Formula  Symmetry  System  Method  Remark  Result
Ge₅Si₄C (112̄0)  R3m, no. 160  film thickness 5.7 Å  DFT-PBEsol  -  surface energy γ 0.78 J/m2
intermetallic SrMg₂Y (110)  P4/mmm, no. 123  film thickness 11.1 Å  DFT (LDA)  doubtful: it includes the strain energy of another functional's geometry  surface energy γ 0.73 J/m2
Cd2Hg2ZnS5  Cm  (010) surface, 4.1 Å film  hybrid DFT (HSE06)  -  E_vac − E_CBM 3.68 eV
tantalum niobium tungsten silicide TaNb₂W₂Si₁₀  Fmmm, no. 69  (010) facet, film thickness 8.0 Å  DFT (r2SCAN)  -  work function 4.34 eV
intermetallic TaNi₃ (0001)  P6₃/mmc, no. 194  film thickness 8.5 Å  TASK  -  density of states N(E) averaged over approximately E_F ± 0.2 eV 0.614 states/eV per atom
YZrZn2  P4/mmm  (110) surface, 9.6 Å film  DFT (r2SCAN)  -  density of states N(E) averaged over approximately E_F ± 0.2 eV 0.858 states/eV per atom
intermetallic Nb₂IrAl₃ (101̄0)  P6₃/mmc, no. 194  film thickness 13.4 Å  hybrid DFT (HSE06)  doubtful: it includes the strain energy of another functional's geometry  surface energy γ 1.92 J/m2
CdInPSe  R3m  (11-20) surface, 4.2 Å film  DFT-PBEsol  -  surface energy γ 0.42 J/m2
intermetallic Co₅Pd (110)  P4/mmm, no. 123  film thickness 7.2 Å  DFT-PBEsol  -  density of states N(E) averaged over approximately E_F ± 0.2 eV 1.234 states/eV per atom; spin polarisation in the vicinity of the Fermi level -77.57 %; largest single-site spin moment (m_max) 1.903 μ_B
MgCd2S2Te  P3m1  neutral Cd vacancy (next to 4 S), 24-atom cell, from the pure elements  DFT (r2SCAN)  doubtful  ΔE_f 3.26 eV
MgNi₂SbO₆  R3, no. 146  substitutional Pd impurity at the Ni site (Pd_Ni) (site 2 of 2), 1 out of 8  hybrid DFT (HSE06)  doubtful: it includes the strain energy of another functional's geometry  energy of substitution 0.91 eV
La₈As₄PSe₃  R3̄m, no. 166  neutral As vacancy (V_As) (site 2 of 2), supercell size: 32 atoms, reference: pure elements  MACE-MPA-0 (machine-learned potential)  -  ΔE_f 4.03 eV
YCoSi  P4/nmm  Ti substituting for Y, 1 in 8  DFT-PBEsol  -  density of states N(E) averaged over approximately E_F ± 0.4 eV 0.799 states/eV per atom
Hf₄SbAs₂P  P6̄m2, no. 187  substitutional Ag impurity at the Sb site (Ag_Sb), 1 out of 4  OFR2  doubtful: it includes the strain energy of another functional's geometry  energy of substitution 2.12 eV
lead oxide PbO  P2₁2₁2₁, no. 19  (010) facet, film thickness 8.2 Å  hybrid DFT (HSE06)  doubtful: a label or description may not fit the structure that was computed  film thickness (nucleus to nucleus) 8.963 Å
In₄GaAsSb₄  Imm2, no. 44  neutral Sb vacancy (V_Sb) (site 2 of 4), 30 atoms/cell  hybrid DFT (HSE06)  -  calculated largest energy gap near the Fermi level 0.342 eV; calculated energy separation between the highest filled and lowest empty states 0.000 eV